Within DFT-PBE, PtCu (space group #221) is found to have an atomic volume of 13.8 Å³ per atom.